Computed values

In₄GaAlAs₆ [Cm, monoclinic] (ε_biax = -1.6% in the (001) plane) was studied in r²SCAN, where its lattice parameter along the a axis equals 18.11 Å, its b equals 4.144 Å, its length of lattice vector c equals 8.506 Å, its theoretical density equals 5.369 g/cm^3, its mean distance to the closest neighbouring atom equals 2.536 Å and its shortest center-to-vertex distance in the In coordination polyhedron equals 2.599 Å.

Within mBJ, Rb₃KCu₂Sb₂ [Pm, monoclinic] is found to have a theoretical energy gap of 1.79 eV.

RhCu₅ [P4/mmm, tetragonal] was studied in AM05 (remark: doubtful: it includes the strain energy of another functional's geometry), where its energy per atom referenced to the C2/m structure equals 16.18 meV/atom.

Within N12, VFe₅ [Cmmm, orthorhombic] (remark: doubtful) is found to have a magnetic moment of 1.50 μ_B/atom.

Within HSE, CdMg₇S₆Se₂ [P3m1, trigonal] (ε_biax = +1% in the (0001) plane) is found to have a lattice strain perpendicular to the (0001) planes of -0.777 %.

MnIr3O8 [R-3m] (+2% uniaxial strain along [11-20], other dimensions held) was studied in rev-vdW-DF2+SOC, where its magnetic moment equals 0.20 μ_B/atom.

Within GGA-PBEsol, ScNaV₂O₇ [C2, monoclinic] (cell parameters taken from ScAgV₂O₇) is found to have a theoretical minimum direct band gap of 3.107 eV.

Within GGA-PBEsol, MnRu₂In₃ [P4/mmm, tetragonal] is found to have a lowest optical-branch frequency at the BZ center (negative for an imaginary mode) of 84.65 cm-1.

TaP (tantalum phosphide) [Fm-3m, cubic] was studied in N12-SX, where its density of states N(E) averaged over approximately E_F ± 0.2 eV equals 0.541 states/eV per atom, its average electron speed at the Fermi level equals 9.166 10⁵ m/s and its energy per atom referenced to the I41md structure equals 625.9 meV/atom.

Bi₃SbO₂S₄ [Cm, monoclinic] (pressurized to 4.5 GPa) was studied in DFT-LDA, where its electron effective mass equals 0.25 mₑ.

Within HSE, AgAlTe2 [I-42d] (at 1.5 GPa) is found to have a lattice parameter along the a axis of 6.317 Å, a length of lattice vector c of 11.97 Å, a theoretical density of 5.423 g/cm^3, a mean distance to the closest neighbouring atom of 2.650 Å, a shortest center-to-vertex distance in the Al coordination polyhedron of 2.608 Å and a longest Al–X distance (X = first-shell neighbor) of 2.608 Å. Measurements on AgAlTe2 (chalcopyrite, I-42d) at ambient pressure find a = 6.309, c = 11.85 Å (298 K).

Within DFT-LDA, LiYbAg₂P₂ [P-3m1, trigonal] (remark: doubtful: differences from other cells or methods may come from unequal k-meshes, smearings or other settings) is found to have a density of states N(E) averaged over approximately E_F ± 0.2 eV of 0.034 states/eV per atom.

Within PBEsol+DMFT, Zr₃V₃Ir₂ [Pmm2, orthorhombic] is found to have a highest long-lived on-site d-electron moment in the paramagnetic (PM) phase of 0.390 μB, a highest instantaneous on-site magnetic moment of the d electrons of 1.978 μB and a mass enhancement m*/m of 1.235.

Within GGA-PBEsol, Ti₂MnIr₂PdAl₂ [P-4m2, tetragonal] (ε_biax = +1.6% in the (001) plane) is found to have a density of states N(E) averaged over approximately E_F ± 0.2 eV of 0.359 states/eV per atom and an average in-plane normal stress (+ tensile, − compressive) of 3.688 GPa.

Within WC, Au (gold) [Im-3m, cubic] is found to have a density of states N(E) averaged over approximately E_F ± 0.2 eV of 0.283 states/eV per atom and an average electron speed at the Fermi level of 13.92 10⁵ m/s.

Within PET-OMAD-S (machine-learned potential), Ag₅Cd₄ [I4/mmm, tetragonal] is found to have a lowest optical-branch frequency at the BZ center (negative for an imaginary mode) of 77.72 cm-1.

NbWAl₂Rh₂ [Imm2, orthorhombic] (cell parameters taken from NbWRu₂Rh₂) was studied in r²SCAN+rVV10, where its density of states N(E) averaged over approximately E_F ± 0.2 eV equals 0.852 states/eV per atom.

Within HISS, Zr₂Ir₂Cu [C2/c, monoclinic] (cell parameters taken from Zr₂Co₂Cu) is found to have a density of states N(E) averaged over approximately E_F ± 0.2 eV of 0.515 states/eV per atom.

RbKMoCl₄Br₂ [C2, monoclinic] (+1.2% strain applied along the [001] axis) was studied in GGA-PBEsol, where its theoretical energy gap equals 0.00 eV.

PbNiC₂O₆ [R-3m, rhombohedral] was studied in LAK, where its magnetic moment equals 0.20 μ_B/atom.

Within MS-B86bl, chalcopyrite CdSnP2 [I-42d] (+1.5% biaxial strain in the (001) plane) is found to have a theoretical minimum direct band gap of 0.594 eV. In experiments on unstrained CdSnP2 (I-42d), the band gap is 1.23 eV (77 K, direct, A transition, photoluminescence).

Within mTASK, NiTiO₃ (nickel titanium oxide) [R-3, rhombohedral] (R-3 ordered phase, 62% dissimilar pairs) (remark: not the ground state) is found to have a maximum site-projected spin moment of 1.711 μB. Experiment gives NiTiO3 (ilmenite, R-3) an ordered moment of 2.25 μB (for Ni).

Pd3Cu3Ga2 [Pmmm] was studied in HSE, where its theoretical energy gap equals 0.00 eV.

MgRuCuZn [Pmmm, orthorhombic] (ε_biax = +2.4% in the (001) plane) was studied in vdW-DF2, where its density of states N(E) averaged over approximately E_F ± 0.2 eV equals 0.500 states/eV per atom, its average electron speed at the Fermi level equals 3.749 10⁵ m/s, its strain energy E_s equals 9.111 meV/atom and its average in-plane normal stress (+ tensile, − compressive) equals 3.840 GPa.